First-principles data

## 4H-carborundum in P6₃mc, #186, Ba(C) center, site 2b at 1/3 2/3 0.44
hybrid DFT (HSE06) results
remark: further charges may be stable
0–0 transition energy for hole capture starting from charge state +1: 1.86 eV
relaxation energy E_rel (hole capture, initial charge +1): 0.19 eV
average vibrational quantum for hole capture by a center of charge +1: 80 meV
HR factor S, lower limit (h⁺ capture, charge state +1): 2.3
classical NMP hole-capture barrier (initial charge state +1): 3.74 eV
emission maximum assuming radiative hole capture by a center of charge +1: 1.67 eV

## BN in F-43m, Mg on B's site next to a vacancy of B
hybrid DFT (HSE06) results
remark: Mg_B–v_B can rearrange into a lower defect
M_tot (q = -3): 1 μB

## Ag₂BeSnS₄ in I4̄, #82, Al(Be) center, in the growth that favours it most
r2SCAN with HSE06 band edges results
remark: further charges may be stable
formation energy E_f of the defect with charge +1 for a Fermi level at the top of the valence band: -0.81 eV
formation energy E_f of the defect with charge -1 for a Fermi level at the top of the valence band: 3.44 eV

## dolomite-type MnSn(BO₃)₂ (101̄4), terminated by O over O and MnSnB₂O₂, from the bulk band edges
hybrid DFT (HSE06) results
VBM depth below vacuum: 7.44 eV